Calculated properties

Crystal, System, Theory, Tensile stress at 0% strain [GPa], Tensile stress at 3% strain [GPa], Tensile stress at 6% strain [GPa], Tensile stress at 9% strain [GPa], Tensile stress at 12% strain [GPa], Tensile stress at 12.75% strain [GPa]
Σ17 (410)[001] symmetric tilt grain boundary in fcc Cu, "elongated normal to the grain boundary at 0 K with transverse dimensions constrained, 54-site bicrystal of least width 3.6 Å, boundaries separated by 12 Å, 450 eV plane-wave cutoff, strain based on the clean bicrystal's length, positive values tensile", r2SCAN meta-GGA, -0.6, 4.5, 8.5, 12.0, 14.7, 15.0